DFT results

Crystal  Space group  Case  Method  Remark  net magnetic moment μ [μB/atom]  observed
La5CS4  -  (110) film, about 13 Å thick ({210} on the underlying cubic axes), with Gd for the outermost La  DFT-PBEsol  -  0.7  -
GdAl  -  (110) film, about 8 Å thick, with Ga for the outermost Al  DFT-PBEsol  -  3.7  -
NiCo₂Mo  I4̄m2  -  HSE12s  -  0.9  -
GdBiSO2  Cm  -  DFT-r2SCAN  -  1.4  -
double perovskite RhLa₂MgO₆  -  -  DFT-PBEsol  -  0.1  -
Tb₂B₂C₃  Cmmm  (100) surface, film thickness 5.0 Å  DFT-PBEsol  -  1.7  -
Ag2Cu3F8  C2/m  (110) surface, 5.1 Å film  HSE12s  -  0.2  -
BaSrV4Mo2O16  C2/m  -  DFT-r2SCAN  -  0.2  -
VZnInF₆  P312  (112̄0) surface, film thickness 8.0 Å  DFT-r2SCAN  -  0.2  -
MoO₂  Fm3̄m  -  TASK  -  0.7  -
PuSb  Fm-3m  (001) surface, 12.3 Å film  mTASK  -  2.5  -
NiPt₅Fe₄  P4/mmm  -  HISS  doubtful: the cells may be in different spin or electronic states, so their differences needn't come from the stated change  1.6  -
Zr2CrZn  P4/mmm  (110) surface, 9.2 Å film  DFT-r2SCAN  -  0.4  -
Mn₃Ge  R3̄m  -  DFT (LDA)  -  1.5  Mn3Ge (D0_22, I4/mmm): saturation moment per atom = 0.23 μB (298 K, composition Mn3.4Ge)